3R-indium(II) selenide, lithium substituting for indium (Li_In) (site 1 of 2), 12.5% Li-doped by rVV10 => a-axis lattice constant 4.175 angstrom, c-axis lattice parameter 24.97 angstrom, mean dopant–neighbour distance over the 4 closest atoms 2.914 angstrom, change in average atomic volume 2.500 %
Pd4Cd3Ag2 in Immm, No. 71 by DFT (r2SCAN) => volume 16.9 Å3/atom
PdAsO4 in I41md, No. 109, lead substituting for arsenic (Pb_As), on 1 of 6 sublattice sites by r2SCAN+SOC (remark: doubtful: it includes the strain energy of another functional's geometry) => substitution energy 1.02 eV
RbSnCl2I in P-1, (110) surface, 4.6 Å film by hybrid DFT (HSE06) => ionization potential (IP) 6.58 eV